Calculated properties

At the DFT-PBEsol level, a single Mn adatom on a MoTe₂ monolayer (remark: the same calculation in r2SCAN+rVV10 missed its lab check on metal adatoms; a closer site of lower spin may have been missed) shows an E_ads (vs. isolated atom, negative = bound) of -1.099 eV.
At the LAK on r2SCAN geometries level, an O atom (bonded to 1 In and 3 Zn at 1.92 to 2.14 Å) in amorphous In-Ga-Zn-O (In:Ga:Zn = 1:3:6) (sample 7, generated by quenching, no defect introduced) (remark: such values missed their lab check; a learned potential made the glass) shows a C_Q(¹⁷O) of 3.15 MHz.
At the r2SCAN+rVV10 level, the reaction O-TiBr3* + H2O → O-TiBr2(OH)* + HBr (co-reactant's ligand exchange; following O-H* + TiBr4 → O-TiBr3* + HBr; the grafted Ti is bonded to one O of the surface) on α-cristobalite SiO₂(101) surface with 4.9 single silanol groups/nm² (in-plane supercell area of 1.63 nm²) (remark: this method missed its lab check on barriers) shows an activation energy from the adsorbed state of 0.91 eV, a TS energy relative to isolated reactants of -0.16 eV, a reverse barrier from the adsorbed products of 0.23 eV and an overall barrier Eb (biggest climb from any state to a downstream state, up to and including desorption) of 1.09 eV.
According to DFT-r2SCAN, an O atom (neighbours Ga at 1.81 Å (which has 4 O), Ga at 1.91 Å (3 O), Zn at 1.94 Å (4 O); 3.16 Å from the defect) at an O vacancy (charge 0; the missing O was bonded to 3 Ga; nearest metals Ga at 1.6 Å, Ga at 1.6 Å, Ga at 2.9 Å, Zn at 3.7 Å and Ga at 3.7 Å) in a-Ga-Zn-O (cation ratio Ga:Zn = 5:1) (remark: such values missed their lab check; a learned potential made the glass) has a C_Q(¹⁷O) of 5.04 MHz and a quadrupolar asymmetry of 0.26.
According to r2SCAN with half a core hole, an O atom (of a hydroxyl; neighbours Ga at 1.99 Å (which has 5 O), Ga at 2.01 Å (6 O), In at 2.31 Å (6 O); H at 1.022 Å; 1.02 Å from the defect) at interstitial H (charge +1; as a hydroxyl; nearest metals Ga at 2.4 Å, Ga at 2.4 Å, Ga at 2.4 Å, In at 2.8 Å and In at 2.9 Å) in a-In-Ga-O (cation ratio In:Ga = 2:1) (spectral broadening 1 eV, measured ZnO peak used as the energy calibration standard) (remark: such values missed their lab check; a learned potential made the glass) has an E_onset (O K-edge, σ = 0.25 Mb) of 533.47 eV, an O K-edge XAS centroid (528–548 eV) of 540.77 eV, an energy of the 1st of 2 peaks in the oxygen K-edge X-ray absorption spectrum of 536.1 eV and an O K-edge absorption peak energy (2nd of 2 peaks) of 542.0 eV.
At the DFT-HSE06 level, Ga_Si near the interface of the SiO₂-capped polar faces of Al₀.₂₅Ga₀.₇₅N (a-SiO₂/Al₀.₂₅Ga₀.₇₅N(0001̄) N-face, interface 2, 2.0 Å into the a-SiO₂, site bonded to 1 N and 3 O) (remark: one site in one model; this method missed its lab check) shows a Fermi contact coupling of 14N at the atom carrying the most spin, charge state 0 of 31.1 MHz.
According to rev-vdW-DF2, an ordered monolayer of the sulfonic acid C4H10O3S (R-SO3H → RSO3* + ½ H2, R = butyl) on adsorbate-free Pt(111) surface (molecules packed at 5 per nm², 1 to a cell) (remark: not checked against measurements; includes a rearrangement of the surface) has a grafting energy per molecule from the vapour onto the ungrafted surface (favourable when negative) of -0.66 eV and a SAM formation energy per area vs the unfunctionalized surface and gas-phase precursor (favorable when negative) of -3.3 eV/nm².
According to G₀W₀@r2SCAN + r2SCAN+rVV10 relaxation energies, a Pᵢ center in ordered AlSb₀.₅As₀.₅ (P4̄m2) (atomically ordered alloy) (remark: a lower state may be missing; spin-orbit coupling matters here, and is left out; not converged with the cell's size; not checked against measurements) has a (0/1+) CTL above the VBM of 0.55 eV and a (1-/0) CTL above the VBM of 0.87 eV.